{"compound": "alpha-quartz SiO2", "space_group": "P3221", "system": "F on O's site next to Ge on Si's site, charge 0, spin 1/2, about C1 symmetry, nucleus: O with 1 Si at 1.62 Å and 1 Ge at 1.76 Å, 1.76 Å from the atom with the most spin, mean of 2 alike", "method": "HSE", "p contribution to the site's PAW-sphere spin magnetisation [electrons]": 0.088}